crystal & symmetry & method & remark & density of states within about 0.2 eV of the Fermi level [states/eV per atom] \\
\hline
GeNbF$_6$ & Fm-3m & PBEsol & doubtful: the average over energy may be far from the value at the Fermi level itself, and can even change the other way & 1.746 \\